With one-shot HSE06 on r2SCAN+rVV10 orbitals and geometries, we obtain for an unsupported (001) nanosheet comprising 3 cationic layers of orthorhombic Pca21-HfO2 (c as the polar axis, uptake of 2 H2O per surface plus transfer of 1 H⁺ from the positive to the negative surface, cell area 26 Å²) (remark: this method missed its lab check; sensitive to the arrangement of H; the k-mesh can miss a band edge) an ionisation energy from the bulk band edge (polarisation's positive face) of 6.89 eV and a depth of the bulk valence band maximum below the vacuum level of the negative polar face of 6.40 eV.
Calculations on a freestanding ZrO2 thin film with (111) surfaces and 8 cation layers derived from the cubic P-43m structure (clean slab with symmetry constraints) with one-shot HSE06 on r2SCAN+rVV10 orbitals and geometries (remark: this method missed its lab check; keeps its phase only while its symmetry is held; the k-mesh can miss a band edge) yield an ionisation energy from the bulk band edge (face with the higher vacuum level) of 8.37 eV and a depth of the bulk valence band maximum below the lower of the two surface vacuum levels of 8.29 eV.
With one-shot HSE06 on r2SCAN+rVV10 orbitals and geometries, we obtain for an unsupported (111) nanosheet comprising 6 cationic layers of m-Hf0.5Zr0.5O2 (P21/c) (Hf/Zr/Hf/Zr plane sequence, bare faces) (remark: not checked against measurements; the k-mesh can miss a band edge) an IP (average of both sides) of 7.88 eV, an electron affinity averaged over both surfaces of 2.47 eV and a calculated electronic band gap (counting any surface states) of 5.41 eV.